LaLuO3 in P3m1; PBEsol; calculated band gap Eg 4.02 eV; vs experimental value: LaLuO3 (perovskite, Pnma): optical gap = 5.6 eV
C4OS5 in Pc, at 4 GPa; HSE12s; calculated band gap Eg 1.97 eV
SnGe3P4 in Pm; LDA; calculated band gap Eg 0.00 eV
Zr3TaNb8 in R3m, +0.5% biaxial strain in the (10-10) plane; r²SCAN; calculated band gap Eg 0.00 eV